| Formula | System | Method | Remark | ¹¹⁵In NMR quadrupolar coupling parameter C_Q [MHz] |
|---|---|---|---|---|
| underdense amorphous InGaZnO$_{4}$ of density 5.53 g/cm³ | In atom (bonded to 5 O at 2.07 to 2.23 Å), defect-free, melt-quenched sample 4 | LAK on r2SCAN geometries | such values missed their lab check, which had only other elements; a learned potential made the glass | 124 |